DFT results

SiBr₂I* → SiBrI* + Br* on the Si-terminated NbSi₂(101̄2) surface | RPBE//rev-vdW-DF2 (remark: not checked against measurements) | reaction energy (each species adsorbed separately): -0.35 eV
decomposition of the BN adsorbate to B and N adatoms on aluminum-terminated Al₃Ti(110) | RPBE//rev-vdW-DF2 (remark: not checked against measurements; the surface itself rearranges) | reaction energy (each species adsorbed separately): 0.91 eV